Q: What does r²SCAN give for Sr2CaPbTe4 in P2/m, monoclinic?
A: The minimum distance from Pb to its nearest neighbors is 3.275 angstrom and the largest Pb–ligand distance in the first coordination shell is 3.276 angstrom.

Q: What does HSE give for PbHfO3 in R3m, rhombohedral (at a pressure of 5 GPa) (remark: doubtful: two programs disagree under PBEsol)?
A: The minimum distance from Pb to its nearest neighbors is 2.439 angstrom and the largest Pb–ligand distance in the first coordination shell is 2.439 angstrom.

Q: What does r²SCAN give for Pb4STe3 in C2/m, monoclinic?
A: The minimum distance from Pb to its nearest neighbors is 3.053 angstrom and the largest Pb–ligand distance in the first coordination shell is 3.268 angstrom.

Task: estimate the r²SCAN result for In2PbBr2I2 in C2/m, monoclinic.
Answer: minimum distance from Pb to its nearest neighbors 3.053 angstrom and largest Pb–ligand distance in the first coordination shell 3.234 angstrom